{"formula": "hexagonal Ta3RuC2", "sg": "P63/mmc, No. 194", "xc": "MACE-MPA-0 (machine-learned potential)", "formation energy from the elements [eV/atom]": -0.50}
{"formula": "hexagonal Eu2RuSi3", "sg": "P6/mmm, No. 191", "xc": "PBE+U", "formation energy from the elements [eV/atom]": -0.41}
{"formula": "monoclinic K2MnFeF8", "sg": "P21/c, No. 14", "xc": "PBE+U", "formation energy from the elements [eV/atom]": -2.91}
{"formula": "monoclinic Si2TeS3", "sg": "C2, No. 5", "xc": "MACE-MPA-0 (machine-learned potential)", "formation energy from the elements [eV/atom]": -0.46}
{"formula": "monoclinic InTlAlAs3", "sg": "Cm, No. 8", "xc": "revTPSS", "remark": "doubtful: it includes the strain energy of another functional's geometry", "formation energy from the elements [eV/atom]": -0.13}
{"formula": "AgCuIn2Se4", "sg": "I-4", "xc": "PBE+D3(BJ)", "remark": "doubtful: it includes the strain energy of another functional's geometry", "formation energy from the elements [eV/atom]": -0.36}
{"formula": "orthorhombic LiTa2O5", "sg": "Pmmn, No. 59", "xc": "LDA", "remark": "doubtful: it includes the strain energy of another functional's geometry", "formation energy from the elements [eV/atom]": -3.07}
{"formula": "Zr2NbC", "sg": "P63/mmc", "xc": "PET-OMat-S (machine-learned potential)", "formation energy from the elements [eV/atom]": -0.35}
{"formula": "NbP2", "sg": "P6/mmm", "xc": "PBEsol", "formation energy from the elements [eV/atom]": -0.02}
{"formula": "cubic CSiO4", "sg": "F-43m, No. 216", "xc": "MACE-MPA-0 (machine-learned potential)", "formation energy from the elements [eV/atom]": -1.84}
{"formula": "monoclinic Zn4Se3Te", "sg": "Cm, No. 8", "xc": "LDA", "formation energy from the elements [eV/atom]": -0.60}
{"formula": "Sn2HfZrO6", "sg": "P4/mmm", "xc": "LAK", "formation energy from the elements [eV/atom]": -2.63}